Computed values

| Compound | Case | Theory | Remark | Segregation energy from the film's middle (negative if favorable) [eV per Ti] |
|---|---|---|---|---|
| Pca2_1 ZrO2 (010) slab in vacuum (6 cation layers) | polar axis c, 2×1 cell, bare surfaces, 1 Ti substituting for Zr per 54 Å² cell, dopants in the second cation layer | PBEsol on r2SCAN+rVV10 geometries | the same calculation in r2SCAN+rVV10 missed its lab check | -0.344 |